First-principles data

* tetragonal ScPd$_{6}$Sb in P4/mmm, tetragonal: v2-sregTM electronic density of states near the Fermi level (within about 0.2 eV) 0.346 states/eV per atom